DFT results

* magnesium phosphide MgP2 [P4_32_12, tetragonal], absolute temperature 600 K: r2SCAN 50% quantile of the κ_L-weighted phonon frequency distribution 55 cm⁻¹, 90% quantile of the κ_L-weighted phonon frequency distribution 106 cm⁻¹
* chromium nickel boride Cr2NiB2 [Immm, orthorhombic], absolute temperature 600 K: r2SCAN 50% quantile of the κ_L-weighted phonon frequency distribution 137 cm⁻¹, 90% quantile of the κ_L-weighted phonon frequency distribution 244 cm⁻¹
* antifluorite Be2C, absolute temperature 600 K: r2SCAN 50% quantile of the κ_L-weighted phonon frequency distribution 413 cm⁻¹, 90% quantile of the κ_L-weighted phonon frequency distribution 648 cm⁻¹
* Ca3NbN3 [Cmcm], at 300 K: r2SCAN 50% quantile of the κ_L-weighted phonon frequency distribution 70 cm⁻¹, 90% quantile of the κ_L-weighted phonon frequency distribution 204 cm⁻¹
* aluminum fluoride AlF3 [Im-3, cubic], absolute temperature 300 K: r2SCAN 50% quantile of the κ_L-weighted phonon frequency distribution 175 cm⁻¹, 90% quantile of the κ_L-weighted phonon frequency distribution 427 cm⁻¹
* Cu2MgMnS4 [I-42m], at 300 K: r2SCAN 50% quantile of the κ_L-weighted phonon frequency distribution 44 cm⁻¹, 90% quantile of the κ_L-weighted phonon frequency distribution 91 cm⁻¹
* RhBO3 [R-3c, rhombohedral], absolute temperature 300 K: r2SCAN 50% quantile of the κ_L-weighted phonon frequency distribution 120 cm⁻¹, 90% quantile of the κ_L-weighted phonon frequency distribution 220 cm⁻¹
* Mn2GeSe4 [Pnma, orthorhombic], absolute temperature 300 K: r2SCAN 50% quantile of the κ_L-weighted phonon frequency distribution 37 cm⁻¹, 90% quantile of the κ_L-weighted phonon frequency distribution 87 cm⁻¹
* ruthenium phosphide RuP3 [P-1, triclinic], absolute temperature 300 K: r2SCAN 50% quantile of the κ_L-weighted phonon frequency distribution 96 cm⁻¹, 90% quantile of the κ_L-weighted phonon frequency distribution 180 cm⁻¹
* ordered CuIn0.5Ga0.5TeSe [C2, monoclinic], absolute temperature 300 K: r2SCAN+rVV10 50% quantile of the κ_L-weighted phonon frequency distribution 31 cm⁻¹, 90% quantile of the κ_L-weighted phonon frequency distribution 68 cm⁻¹
* ZnO [P63mc], at 300 K: r2SCAN 50% quantile of the κ_L-weighted phonon frequency distribution 78 cm⁻¹, 90% quantile of the κ_L-weighted phonon frequency distribution 160 cm⁻¹
* scandium indium oxide Sc4In2O9 [P-3c1, trigonal], absolute temperature 600 K: r2SCAN 50% quantile of the κ_L-weighted phonon frequency distribution 73 cm⁻¹, 90% quantile of the κ_L-weighted phonon frequency distribution 167 cm⁻¹
* V2OF5 [P1, triclinic], absolute temperature 300 K: r2SCAN+U 50% quantile of the κ_L-weighted phonon frequency distribution 85 cm⁻¹, 90% quantile of the κ_L-weighted phonon frequency distribution 248 cm⁻¹
* MoTe2O7 [P2_1/c, monoclinic], absolute temperature 300 K: r2SCAN 50% quantile of the κ_L-weighted phonon frequency distribution 35 cm⁻¹, 90% quantile of the κ_L-weighted phonon frequency distribution 216 cm⁻¹
* ordered Ba0.5Sr0.5AgP [P-3m1, trigonal], absolute temperature 300 K: r2SCAN+rVV10 50% quantile of the κ_L-weighted phonon frequency distribution 58 cm⁻¹, 90% quantile of the κ_L-weighted phonon frequency distribution 113 cm⁻¹
* CdAg2SiSe2S2 [C2, monoclinic], absolute temperature 300 K: r2SCAN 50% quantile of the κ_L-weighted phonon frequency distribution 22 cm⁻¹, 90% quantile of the κ_L-weighted phonon frequency distribution 89 cm⁻¹
* Hg2GeSe4 [I-4], at 300 K: r2SCAN+rVV10 50% quantile of the κ_L-weighted phonon frequency distribution 19 cm⁻¹, 90% quantile of the κ_L-weighted phonon frequency distribution 46 cm⁻¹
* zinc nickel platinum oxide ZnNiPtO4 [Imma, orthorhombic], absolute temperature 300 K: r2SCAN+U 50% quantile of the κ_L-weighted phonon frequency distribution 59 cm⁻¹, 90% quantile of the κ_L-weighted phonon frequency distribution 122 cm⁻¹
* Ba3ThSe7 [Imm2], at 600 K: r2SCAN+rVV10 50% quantile of the κ_L-weighted phonon frequency distribution 31 cm⁻¹, 90% quantile of the κ_L-weighted phonon frequency distribution 80 cm⁻¹
* GaTeCl [Pnnm, orthorhombic], absolute temperature 600 K: r2SCAN+rVV10 50% quantile of the κ_L-weighted phonon frequency distribution 34 cm⁻¹, 90% quantile of the κ_L-weighted phonon frequency distribution 86 cm⁻¹
* Rb2MnTe2 [Ibam], at 300 K: r2SCAN+rVV10 50% quantile of the κ_L-weighted phonon frequency distribution 25 cm⁻¹, 90% quantile of the κ_L-weighted phonon frequency distribution 68 cm⁻¹
* silver cadmium gallium sulfide AgCd2GaS4 [I-42m, tetragonal], absolute temperature 300 K: r2SCAN 50% quantile of the κ_L-weighted phonon frequency distribution 25 cm⁻¹, 90% quantile of the κ_L-weighted phonon frequency distribution 74 cm⁻¹
* calcium vanadium nitride Ca3VN3 [Cmcm, orthorhombic], absolute temperature 600 K: r2SCAN 50% quantile of the κ_L-weighted phonon frequency distribution 76 cm⁻¹, 90% quantile of the κ_L-weighted phonon frequency distribution 244 cm⁻¹
* barium terbium sulfide BaTb2S4 [Pnma, orthorhombic], absolute temperature 300 K: r2SCAN+rVV10 50% quantile of the κ_L-weighted phonon frequency distribution 43 cm⁻¹, 90% quantile of the κ_L-weighted phonon frequency distribution 103 cm⁻¹
* CrPTeS3 [C2/m, monoclinic], absolute temperature 300 K: r2SCAN+rVV10 50% quantile of the κ_L-weighted phonon frequency distribution 38 cm⁻¹, 90% quantile of the κ_L-weighted phonon frequency distribution 85 cm⁻¹
* CdCu2SiS4 [Pmn2_1, orthorhombic], absolute temperature 300 K: r2SCAN 50% quantile of the κ_L-weighted phonon frequency distribution 35 cm⁻¹, 90% quantile of the κ_L-weighted phonon frequency distribution 55 cm⁻¹
* strontium bismuth nitride Sr3BiN [P6_3/mmc, hexagonal], absolute temperature 600 K: r2SCAN+rVV10 50% quantile of the κ_L-weighted phonon frequency distribution 52 cm⁻¹, 90% quantile of the κ_L-weighted phonon frequency distribution 188 cm⁻¹
* sodium iron fluoride NaFeF3 [Cmcm, orthorhombic], absolute temperature 300 K: r2SCAN+U 50% quantile of the κ_L-weighted phonon frequency distribution 80 cm⁻¹, 90% quantile of the κ_L-weighted phonon frequency distribution 290 cm⁻¹
* lanthanum copper hafnium nitride LaCuHf2N4 [Cmcm, orthorhombic], absolute temperature 600 K: r2SCAN 50% quantile of the κ_L-weighted phonon frequency distribution 69 cm⁻¹, 90% quantile of the κ_L-weighted phonon frequency distribution 230 cm⁻¹
* RhBaSbO6 [P312, trigonal], absolute temperature 600 K: r2SCAN 50% quantile of the κ_L-weighted phonon frequency distribution 59 cm⁻¹, 90% quantile of the κ_L-weighted phonon frequency distribution 216 cm⁻¹
* X1-Nd2SiO5, absolute temperature 300 K: r2SCAN 50% quantile of the κ_L-weighted phonon frequency distribution 51 cm⁻¹, 90% quantile of the κ_L-weighted phonon frequency distribution 150 cm⁻¹
* CrCuSbO6 [P4_2nm, tetragonal], absolute temperature 600 K: r2SCAN+U 50% quantile of the κ_L-weighted phonon frequency distribution 93 cm⁻¹, 90% quantile of the κ_L-weighted phonon frequency distribution 242 cm⁻¹